Computed values

amorphous Hf2Si2O5N2, reaction Si-O + H2O → Si-OH + H-O of one molecule with one Si-O bond, at one 1.62 Å bond picked for a low transition state and for a low product, with the attacked Si bonded to 3 O and 1 N, and the leaving O to 2 Si at an angle of 132° to the bond / r2SCAN+rVV10 (remark: barely checked against measurements; a learned potential made the glass; other bonds change too; probably about 0.2 eV too low, to judge by coupled cluster on molecules; the search is unsure in glasses with a metal; includes the molecule's move from another atom, where it may react more easily) / E_act with respect to the molecule's most favorable state next to the bond: 1.70 eV
Ru(0001) surface reaction CF3COCHCOCF3(ad) → CF₂C(O)CHC(CF₃)O(ad) + F(ad), hfac: hexafluoroacetylacetonate / RPBE//rev-vdW-DF2 / intrinsic activation energy of the surface step, from the adsorbed reactant: 0.76 eV
dehydrated a-SiO₂ surface carrying free OH groups (1.4 per nm²) alongside strained, exposed Si atoms, N atom (bonded to H and 2 C) of intact adsorbed imidazole, coverage 0.69 per nm² / HSE06 ΔSCF on r2SCAN+rVV10 geometries (remark: its lab check passed, but had no case like this; one small patch, and a learned potential made the glass; the surface is metastable, as it has a lower form) / N 1s core-level binding energy (CLBE, from the surface's pre-adsorption vacuum level, aligned to one measured peak): 408.58 eV
surface reaction CH₃N(C)CH₂CNCH₃(ads) + O(ads) → CH₃N(C)CH₂CNCH₂(ads) + OH(ads) on Ni(111) / RPBE//rev-vdW-DF2 / activation energy relative to the separately adsorbed reactants: 1.28 eV
gaseous Ru(allyl)2, name: bis(allyl)ruthenium / ωB97M-V without VV10//ωB97X-D3(BJ) (remark: a ground state's spin is unsure) / net dipole moment: 0.36 D
hexagonal gallium(III) nitride, complex of a missing N atom and Sn at the Ga position (VN–SnGa), net spin 1 μB at charge +1 and 0 μB at charge 0 / DD-r2SCAN (remark: a lower electronic state was found; from an extrapolated curve; such barriers missed their lab check, and real ones can be far lower) / classical electron-capture energy barrier from the crossing of the configuration-coordinate curves, initial charge +1: 0.00 eV
isolated system of one neutral gallium atom and one neutral tin atom, lowest electronic state found, relative to the separate atoms / scalar-relativistic LDA (remark: not checked against measurements) / pair potential V(r) at r = 1.3 Å: 41.15 eV / pair potential V(r) at r = 1.4 Å: 25.97 eV / pair potential V(r) at r = 1.5 Å: 16.18 eV / pair potential V(r) at r = 1.6 Å: 9.742 eV / pair potential V(r) at r = 1.8 Å: 2.637 eV / pair potential V(r) at r = 2 Å: -0.445 eV
individual H₂S molecule on an unsupported graphene monolayer containing a single-ring six-vacancy cluster with 6 O_C substitutions on its rim / HSE06-D3(BJ) on r2SCAN+rVV10 geometries (remark: r2SCAN+rVV10 missed its lab check on the few such cases measured) / E_ad at the equilibrium physisorption distance (negative means bound): -0.268 eV
gaseous GeMe(OMe)2, name: dimethoxo(methyl)germanium / ωB97M-V//ωB97X-D3(BJ) / root-mean-square radius of the orbital emptied on vertical ionisation: 1.8 Å
the gas-phase dissociative electron attachment e⁻ + WO2H → WO2 + H⁻ / ωB97M-V//ωB97X-D3(BJ) (remark: not checked against measurements; spin-contaminated) / thermochemical reaction threshold ΔE(0 K): 2.56 eV
clean (110) surface of tungsten, reaction SiH3(NiPr2) → SiH2(NiPr2)* + H* (SiH3(NiPr2) = (diisopropylamino)silane) at a full inhibitor layer of butanethiol (bound by BuSH → C4H9* + S* + ½ H2; 2.7 per nm²), less one molecule per cell,, 1.48 nm² cell / rev-vdW-DF2//r2SCAN+rVV10 (remark: not checked against measurements) / ΔE_r for forming the adsorbed products from the non-interacting reactants: -2.83 eV
F⁻ attack on a Ge(OH)₃-SiH₃ cluster representing SiGe with Ge–Si bond rupture in aqueous medium, 3 further explicit waters, etchant at 1 mol/L, associative path / DLPNO-CCSD(T)/CBS//B3LYP-D4 plus ωB97M-V/SMD solvation (remark: this method missed its lab check; the change with temperature is unreliable; ωB97M-V's barriers for Ge and SiGe are far above those from measured etch rates) / common logarithm of the transition-state theory (TST) rate per bond per second in 1 molar etchant at 80 °C: -11.4